| Crystal | Space group | Case | Theory | Remark | Result |
|---|---|---|---|---|---|
| (01-12) facet of InF3 | - | reaction In(CF3COO)2* + F* → In vacancy + InF(CF3COO)2(g) at a top In atom (originally bonded to 6 F), 1.17 nm² cell | RPBE//r2SCAN+rVV10 | not checked against measurements; a state may be metastable | desorption energy of the etch product 2.18 eV |
| Si–O scission in Si(OH)3–OAl(OH)3⁻ by HF in aqueous solution (cluster model for Al-bearing silicate) | - | 3 further explicit waters, etchant at 1 mol/L, an alternative to the lowest path found, associative path | r2SCAN-D4/SMD//B3LYP-D4 | this method missed its lab check; the metal has fewer neighbors than in many solids, so may react far more easily than its film; the metal may hold too few waters; forms with a further bridge, which can be much lower, were left out | Gibbs energy barrier at 25 °C (largest rise from the reactants or any minimum reached first) 60.9 kJ/mol |
| Ca-Sn codoped zincblende AlN with 12.5% and 12.5% of the cations replaced, respectively | - | stress-free, one quasi-random Al36Ca6Sn6N48 cell | r2SCAN+rVV10 | - | mean Bader charge of Al 2.48 e; mean Bader charge of Sn 1.96 e; mean Bader charge of Ca 1.43 e; mean Bader charge of N -2.29 e |
| otherwise H-covered Si(001)-2×1 | - | reaction Ga(CH3)2* + H* → GaCH3* + CH4(g) (elimination from an adsorbed fragment; the group's CH3 leaves with the other site's H) at neighbouring atoms of two dimers in one row (Ge-Ga(CH3)2 and Ge-H), 2.36 nm² cell | r2SCAN+rVV10 | its k-points omit Γ, so the gap may be too wide | lowest unoccupied level of the slab (after the step, with any gaseous product gone, relative to vacuum) -3.27 eV |
| Si on C's site near the interface of nitrided SiO2 on the polar faces of 4H-SiC | - | 3.1 Å into the 4H-SiC from interface 2, the C face, (000-1), of 4H-SiC against nitrided SiO2, at a site bonded to 4 Si | HSE06 | one site in one model; a metastable level; not converged with the cell's size; a broken-symmetry spin state; this method missed its lab check | transition level above valence band of 4H-SiC (+2/+1) 0.17 eV; transition level below conduction band of 4H-SiC (+2/+1) 2.97 eV; transition level above valence band of amorphous SiO2 (+2/+1) 2.47 eV; transition level below conduction band of amorphous SiO2 (+2/+1) 5.00 eV |
| anatase TiO2 | I41/amd, #141 | N_O center, net spin 1 μB at charge +6 and 0 μB at charge +5, in a metastable form at charge +5 | DD-r2SCAN | it has rearranged away from the named sites; one charge is never the lowest (negative U); an unsure charge correction | mass-weighted displacement ΔQ between the charge states (+6/+5) 3.01 amu^½ Å; largest displacement of an atom between the charge states (+6/+5) 0.28 Å |
| a bilayer of MoSSe (S-Mo-Se from the bottom) on MoSSe (Se-Mo-S from the bottom) in AbA AbA stacking | - | at +4% biaxial strain, sites lettered from the bottom, anions in capitals | LDA | not checked against measurements; rough, as the gap is nearly or fully closed | energy relative to AbA BcB stacking 90.45 meV per unit cell; interlayer spacing between the facing atomic planes 3.604 Å |
| amorphous In-Zn-O with In:Zn = 1:1 | - | O atom (bonded to 2 In and 1 Zn; to 3 In and 1 Zn without the defect; 2.40 Å from the defect) at interstitial H (charge -1; as a hydroxyl; nearest metals In at 2.6 Å, In at 2.7 Å, In at 3.2 Å, In at 3.2 Å and In at 3.4 Å) | HSE06 on r2SCAN geometries | such values missed their lab check; a learned potential made the glass; it may ionize in a larger cell; metals trap two of the electrons, and in HSE06 such forms are almost never as stable as charge +1 | quadrupole coupling C_Q of ¹⁷O 3.44 MHz |